Computed values

The reaction 1/2 Br2(g) → Br(surface) on Al(110) slab, initially bare, with Br surface coverage of 13.3 atoms per square nanometre (surface area of 0.90 nm² per cell) was studied in RPBE//r2SCAN+rVV10 (remark: r2SCAN+rVV10 missed its lab check; a rebuilt layer, which a real surface needn't reach), where its average reaction energy from zero to this coverage equals -1.50 eV and its average ΔE of reaction over the coverage range from 8.9 per nm² to the present coverage equals -1.34 eV.